Computed values

transition-state theory on HSE06//r2SCAN+rVV10 predicts that an isolated Zn atom on F–Si(111) with one F bonded to every outermost Si atom (remark: the same calculation in r2SCAN+rVV10 missed its lab check on barriers; an idealized termination; the prefactor is assumed, and may be tenfold off; only a scale, as the barrier is under 3 kT) has a rate per path of hopping in the easiest direction (25 °C) of 4.9e+12 s⁻¹, a rate per path of hopping in the easiest direction (100 °C) of 6.5e+12 s⁻¹, a rate per path of hopping in the easiest direction (250 °C) of 9.5e+12 s⁻¹ and a rate per path of hopping in the easiest direction (400 °C) of 1.3e+13 s⁻¹.